* FrCsMnF₅ (Pmmm), with the lattice vectors of FrRbMnF₅: GGA-PBEsol (remark: doubtful) mean electron effective mass 6.72 electron masses